We ran r2SCAN with HSE06 band edges on the Na vacancy in Na4 O8 Pt3 Ti1 [No. 12] (site 4f at 0.25 0.25 0.5, in the growth that favours it most) (remark: further charges may be stable) and found that its defect formation energy E^f for a mid-gap Fermi level is 0.41 eV. We ran r2SCAN+rVV10 with HSE06 band edges on Li substituting for Hg in stannite Cu2HgSiTe4 (in the growth that favours it most) and found that its defect formation energy E^f for a mid-gap Fermi level is 0.08 eV.